Computed values

We ran r2SCAN-D4/SMD//B3LYP-D4 on the aqueous cleavage of the Zr-O bond of Zr(OH)3-OSi(OH)3 (a cluster model of a silicate of Zr) by HF with H3O⁺ (3 further explicit waters, etchant at 1 mol/L, its parts already together, a path on which the metal first binds the new group) (remark: this method missed its lab check; includes the metal's uptake of water; the metal may hold too few waters; forms with a further bridge, which can be much lower, were left out) and found that its ΔG(separated reactants → product complex) at 25 °C is -78.3 kJ mol⁻¹.

We ran HSE06+rVV10 on r2SCAN+rVV10 geometries on isolated Hf atom on a suspended pristine 1H-WSe2 monolayer (remark: not checked against measurements; a trap on the path costs more to leave; the highest hop lies on one face, not in the crossing; assumes that the spin changes freely) and found that its through-plane migration barrier across the sheet from the landing site is 0.37 eV.

When cyclo[CH(O)CHCH2CH2CHCH](ads) + O(ads) → cyclo[CH(O)CHCH2CHCHCH](ads) + OH(ads) on Ir(111) is calculated with RPBE//rev-vdW-DF2 (remark: a lower path, on which other bonds change too, may exist), the reaction barrier referenced to the separately adsorbed reactants is 1.22 eV.

We ran HSE06 on a pair made of a Ge substitutional on In and a N substitutional on O in bixbyite In2O3 in Ia-3, no. 206 (charge +3, spin 1/2, on the In site with 6 O at a mean 2.19 Å, about C1 symmetry, nucleus: In with 5 O at 2.09 to 2.17 Å, 3.03 Å from the atom with the most spin) (remark: the isotropic part lacks core polarization) and found that its principal ¹¹⁵In hyperfine coupling constant of smallest magnitude is -14.3 MHz, its A(¹¹⁵In) principal value (second largest in magnitude) is -19.4 MHz and its ¹¹⁵In hyperfine A-tensor eigenvalue with the largest absolute value is -20.1 MHz.

We ran r²SCAN on an O atom (bonded to 2 In, 1 Ga and 1 Zn; 3.21 Å from the defect) at an O vacancy (charge +2; the missing O was bonded to 2 In, 1 Ga and 1 Zn; nearest metals In at 2.0 Å, Zn at 2.3 Å, Ga at 2.3 Å, In at 2.7 Å and In at 3.4 Å) in amorphous mixed oxide of indium, gallium and zinc in the atomic proportions 4:2:3 (remark: not checked against measurements; a learned potential made the glass; the structure isn't a minimum in HSE06; without the cell's charged background, about 0.2 eV higher per unit of positive charge; with the core hole its sign may differ) and found that its O 1s XPS binding energy shift (initial-state approximation) referenced to the mean of all O sites in the defect-free film is 0.49 eV and its ΔE_B(O 1s, initial state) with respect to the same site in the defect-free cell is 0.24 eV.

When a pair made of a Na substitutional on Mg and a Mg vacancy defect in B1 MgO (in the lowest form on its migration path) is calculated with HSE06 (remark: the pair may not be bound; a rival form or path lies close; not checked against measurements), the defect relaxation volume in charge state -3 at E_F = E_VBM is 13.7 Å^3 and the relaxation volume ΔV_rel of the -3 charge state, Fermi energy at the conduction band edge is -17.3 Å^3.

We ran LDA on tin-doped ZrO2, monoclinic P21/c polymorph, 6.25% cation-site doping (stress-free, one quasi-random Zr30Sn2O64 cell) and found that its average low-frequency dielectric constant at constant strain is 19.2, its smallest principal component of the clamped static dielectric tensor is 15.8, its intermediate principal component of the static permittivity tensor (clamped) is 20.0 and its largest principal static dielectric constant at fixed strain is 21.9.

We ran r2SCAN-D4/SMD//B3LYP-D4 on In–N bond cleavage in In(OH)2(H2O)-NHIn(OH)2(H2O) (a cluster model of InN) by HF in aqueous solution (3 further explicit waters, etchant at 1 mol/L, a path on which the metal first binds the new group) (remark: this method missed its lab check; includes the metal's uptake of water; the metal may hold too few waters; forms with a further bridge, which can be much lower, were left out) and found that its G(reactant complex) − G(separated reactants) at 25 °C is -62.4 kJ mol⁻¹, its ΔG‡(TS1) vs. separated reactants (In–F formation, 25 °C) is -43.0 kJ mol⁻¹, its Gibbs free energy of the intermediate (bond intact, new non-water ligand on the metal) relative to the separated reactants at 25 °C is -71.5 kJ mol⁻¹, its free-energy change from the separated reactants to the second transition state (In–N bond scission accompanied by hydrogen transfer) at 25 °C is 1.6 kJ mol⁻¹ and its ΔG(separated reactants → product complex) at 25 °C is -66.9 kJ mol⁻¹.

We ran PBEsol on HSE06 geometries on the model's 8 O atoms bonded to two Zn, one Ga and one In in the amorphous InGaZnO4 in a stack of amorphous Al2O3 on amorphous InGaZnO4 (remark: atoms' shifts narrowly missed their lab check; one small model of the interface) and found that its mean O 1s chemical shift (initial state) from the average binding energy in the bulk-like region of the amorphous InGaZnO4 is 0.35 eV, its lowest initial-state O 1s BE shift with respect to the average line position inside the a-InGaZnO4 is -0.20 eV and its max. initial-state O 1s BE shift (vs. mean BE inside the a-InGaZnO4) is 0.92 eV.

We ran PBE0-D3(BJ) on gaseous Co(thd)2 (thd: 2,2,6,6-tetramethyl-3,5-heptanedionato) and found that its r(Co-O) between the central atom and the ligand is 1.926 angstrom, its central Co atomic charge from intrinsic atomic orbitals is 1.35 e and its Bader charge of the central Co atom is 1.41 e.

When an inhibitor layer of imidazole (bound by imidazole → C3H3N2* + ½ H2) on bare Mo(110) (1.54 nm² cell, 0.7 molecules per nm²) is calculated with r2SCAN+rVV10, the fractional surface coverage by the molecules' van der Waals spheres is 0.12, the largest opening diameter is 10.4 angstrom and the mean top-atom height of the adsorbed molecules above the surface is 4.9 angstrom.

We ran rev-vdW-DF2 on an ordered monolayer of the thiol C2H6S (R-SH → RS* + H*, R = ethyl, H* on a surface anion) on bare m-ZrO2(-111) surface (2.25 molecules per nm², 1 per cell) and found that its average number of molecule–surface bonds is 2 per molecule and its average S–Zr bond length (molecule–surface) is 2.74 angstrom.